Calculated properties

Formula; System; Theory; Remark; Bader atomic charge Q of the attacked tin centre [e]; net atomic charge of the leaving O from Bader analysis [e]; Bader charge on the O atom of the molecule [e]; Partial charge (Bader) on the transferred H [e]
a-SnO2; reaction Sn-O + CH3OH → Sn-OCH3 + H-O of one molecule with one Sn-O bond, at one 2.09 Å bond picked for a low product, with the attacked Sn bonded to 6 O, and the leaving O to 3 Sn at angles of 106° and 124° to the bond, at the transition state; r2SCAN+rVV10; "a learned potential made the glass; a higher saddle may lie on the way"; 2.55; -1.30; -1.21; 0.66